{"compound": "MAX-phase CGaMo2", "system": "under uniaxial strain of -2.4% in the [0001] direction, other dimensions fixed", "method": "MS0", "electronic density of states near the Fermi level (within about 0.2 eV) [states/eV per atom]": 0.509, "strain energy [meV per atom]": 6.122, "applied uniaxial stress (σ > 0 for tension) [GPa]": -8.989}
{"compound": "anti-CdI2-type dititanium oxide", "system": "under uniaxial strain of +1% in the [0001] direction, other dimensions fixed", "method": "GFN1-xTB (tight binding)", "electronic density of states near the Fermi level (within about 0.2 eV) [states/eV per atom]": 2.415, "average Fermi velocity [10⁵ m/s]": 0.768, "strain energy [meV per atom]": 1.890, "applied uniaxial stress (σ > 0 for tension) [GPa]": 2.702}